Computed values

Task: estimate the PBE0-D3(BJ) on r²SCAN+rVV10 geometries result for the reaction Si-O + HF → Si-F + H-O of one molecule with one Si-O bond in densified amorphous SiO2 (at one 1.63 Å bond picked as typical, with the attacked Si bonded to 4 O, and the leaving O to 2 Si at an angle of 131° to the bond) (remark: barely checked against measurements; the glass is a bond-switching model; probably about 0.2 eV too low, to judge by coupled cluster on molecules; the highest of 2 saddles).
Answer: transition-state energy relative to the gas-phase molecule and pristine glass 1.22 eV and Ea (from the molecule's lowest state next to the bond) 1.45 eV

Task: estimate the r²SCAN+rVV10 result for the reaction [C2HN3]H* + RuO4 → [C2HN3]ORuO2(OH)* at a full inhibitor layer of 1,2,4-triazole (bound by triazole + NH2* → C2H2N3* + NH3; 3.4 per nm²), less one molecule per cell, on amorphous Si3N4 with 4.3×10¹⁴ cm⁻² NH2 and 4.3×10¹⁴ cm⁻² NH (lateral cell area: 1.16 nm²) (remark: not checked against measurements; its edge-sharing tetrahedra may be unusually reactive; one patch of a glass that a learned potential made; the slab has a lower form).
Answer: energy of the transition state with respect to the separated reactants 0.52 eV, activation barrier from the adsorbed state 1.15 eV and reaction energy from the separated reactants to the adsorbed products -1.54 eV

Task: estimate the rev-vdW-DF2//r²SCAN+rVV10 result for the reaction HfCp(NMe2)3 → Hf(C5H5)(NMe2)2* + NMe2* (HfCp(NMe2)3 = (cyclopentadienyl)tris(dimethylamido)hafnium) at a full inhibitor layer of ethanol (bound by EtOH → C2H5O* + ½ H2; 5.7 per nm²) on bare Ru(0001) (1.57 nm² cell) (remark: not checked against measurements; an unconfirmed saddle; includes a rearrangement of the surface; the inhibitors move aside, over an unknown barrier).
Answer: energy of the transition state with respect to the separated reactants 1.40 eV, activation barrier from the adsorbed state 1.95 eV and increase in TS energy caused by the inhibitor, relative to the uninhibited surface, each at its best site 3.17 eV